Simulation summary

According to r2SCAN, copper at the coincidence interface joining Ru(0001) to bcc Ta(110) (0.76 nm² of interface per solute atom, supercell with 6:5 surface cells, rotation angle 19.5°, in-plane strains in Ta of 0.2% and -1.8%) (remark: not checked against measurements; an idealized interface, with no sites tried inside the Ta; the conductor would break within itself first) has a fracture-surface segregation energy of a solute in Ru, from a bulk substitutional site to the Ru fracture surface, negative if bound of -0.93 eV.
According to r2SCAN, Al at the (11$\bar{2}$3)[1$\bar{1}$00] symmetric tilt grain boundary of hcp Ru (1 solute atom per 0.83 nm²) (remark: not checked against measurements; the host has moments that may be an artifact) has an energy change on moving the solute from a substitutional site in bulk Ru to its most stable site on either fracture surface of -1.41 eV.
According to r2SCAN, Mn at the coincidence interface of Ru(0001) with N-terminated TiN(111) (one solute atom per 1.01 nm², matched at 16:13 surface cells, rotated by 13.9°, TiN strained by 0.3% and 0.3%) (remark: not checked against measurements; an idealized interface, with no sites tried inside the TiN) has a fracture-surface segregation energy of a solute in Ru, from a bulk substitutional site to the Ru fracture surface, negative if bound of -0.65 eV.
According to r2SCAN, Cl at the coincidence interface of Ru(0001) with Si-terminated 3C-SiC(111) (one solute atom per 0.76 nm², matched at 4:3 surface cells, rotated by 30°, SiC strained by 1.4% and 1.4%) (remark: not checked against measurements; an idealized interface, with no sites tried inside the SiC) has a fracture-surface segregation energy of a solute in Ru, from a bulk substitutional site to the Ru fracture surface, negative if bound of -6.35 eV.
At the r2SCAN level, Ta at the coincidence interface of Ru(0001) with Ta-terminated WC-type TaN(0001) (Γ = 1/1.01 atoms/nm², 16:13 interface supercell, twisted by 13.9°, TaN lattice strained 2.2% and 2.2%) (remark: not checked against measurements; an idealized interface, with no sites tried inside the TaN; the host has moments that may be an artifact; the conductor would break within itself first) shows a solute free-surface segregation energy, TaN fracture surface vs bulk Ru substitutional site (negative if favourable) of 1.72 eV.
According to r2SCAN, interfacial Mo in the Ru(0001)/Ti(0001) coincidence cell (1.01 nm² of interface per solute atom, supercell with 16:13 surface cells, rotation angle 13.9°, in-plane strains in Ti of 2.2% and 2.2%) (remark: not checked against measurements; an idealized interface, with no sites tried inside the Ti; the conductor would break within itself first) has a fracture-surface segregation energy of a solute in Ru, from a bulk substitutional site to the Ru fracture surface, negative if bound of -0.44 eV.
At the r2SCAN level, chlorine at the coincidence interface joining Ru(0001) to β-Si$_{3}$N$_{4}$(0001) (Γ = 1/1.58 atoms/nm², 25:3 interface supercell, twisted by 30°, Si$_{3}$N$_{4}$ lattice strained 2.6% and 2.6%) (remark: not checked against measurements; an idealized interface, with no sites tried inside the Si3N4) shows a fracture-surface segregation energy of a solute in Ru, from a bulk substitutional site to the Ru fracture surface, negative if bound of -6.34 eV.